[transition-state theory on rev-vdW-DF2//r2SCAN+rVV10 (no better than guessing on published processes)] bare Mo(110) versus amorphous Si3N4 with 4.3 NH2 and 4.3 NH per nm², initial uptake of MoCl5 after the inhibitor 1,2,4-triazole (100 Pa; a layer with a one-molecule gap in each cell wherever it stays), precursor at 10 Pa (remark: this method missed its lab check on sticking probabilities; first steps on ideal surfaces, not a film's selectivity; one patch of a glass that a learned potential made; the slab has a lower form; this approach missed its lab check on selectivity; uptake on Mo(110) may be too high; uptake on Si3N4 may be too high): log10 of the uptake rate on Mo(110) over that on Si3N4 (250 °C) = 0.0, log10 of the uptake rate on Mo(110) over that on Si3N4 (400 °C) = 0.5, log10 of the uptake rate on Mo(110) over that on Si3N4 (550 °C) = 5.5